{"formula": "CaNbSe2", "sg": "#2", "xc": "r2SCAN+rVV10", "density [g/cm³]": 5.73, "energy above competing phases [meV/atom]": 244, "cohesive energy [eV/atom]": 4.98}
{"formula": "Cm2SeF4", "sg": "R-3m", "xc": "r2SCAN", "density [g/cm³]": 9.83, "energy above competing phases [meV/atom]": -7, "cohesive energy [eV/atom]": 5.70}
{"formula": "EuO(OH)", "sg": "#166", "xc": "r2SCAN", "density [g/cm³]": 6.20, "energy above competing phases [meV/atom]": 28, "cohesive energy [eV/atom]": 4.92}
{"formula": "IrSeBr", "sg": "#11", "xc": "r2SCAN+D4", "density [g/cm³]": 8.47, "energy above competing phases [meV/atom]": 42}
{"formula": "SmCu2O4", "sg": "#15", "xc": "PBE", "density [g/cm³]": 6.95, "energy above competing phases [meV/atom]": -54, "states at Fermi level [per eV per atom]": 0.11}
{"formula": "V2InN", "sg": "#194", "case": "non-spin-polarized", "xc": "r2SCAN", "density [g/cm³]": 7.19, "cohesive energy [eV/atom]": 4.83, "states at Fermi level [per eV per atom]": 0.57}
{"formula": "TeO3", "sg": "#148", "xc": "PBE", "density [g/cm³]": 4.27, "energy above competing phases [meV/atom]": -10, "cohesive energy [eV/atom]": 3.72, "experimental value": "TeO3 (α): density 5.07 g/cm³"}
{"formula": "FeAlF5", "sg": "Immm", "xc": "r2SCAN+U", "density [g/cm³]": 3.57, "energy above competing phases [meV/atom]": 15}
{"formula": "MnVO(PO4)", "sg": "C2/c", "xc": "r2SCAN+U", "density [g/cm³]": 3.95}
{"formula": "VN", "sg": "I41md", "xc": "r2SCAN", "density [g/cm³]": 6.36, "energy above competing phases [meV/atom]": 26, "cohesive energy [eV/atom]": 6.06, "experimental value": "VN (B1 rock-salt, Fm-3m): density 6.102 g/cm³ (calculated from X-ray lattice constant); VN (rock-salt, Fm-3m): cohesive energy 6.25 eV per atom"}
{"formula": "Sc2NiB6", "sg": "#51", "xc": "PBE", "density [g/cm³]": 4.26, "energy above competing phases [meV/atom]": 17, "cohesive energy [eV/atom]": 6.25, "states at Fermi level [per eV per atom]": 0.39}
{"formula": "Hf8Pd11", "sg": "#123", "xc": "r2SCAN", "density [g/cm³]": 12.56, "energy above competing phases [meV/atom]": 78, "cohesive energy [eV/atom]": 5.73, "states at Fermi level [per eV per atom]": 0.50}